Simulation summary

The band of the O-H stretch of OH bonded to Ti (one mode per cell) on hydroxylated anatase TiO2(001), with 4.7 terminal OH per nm² (1.3 nm² cell) was studied in GGA-PBEsol (remark: not checked against measurements; the real surface's full reconstruction is left out), where its infrared intensity (per cell, field normal to the surface) equals 80 km/mol.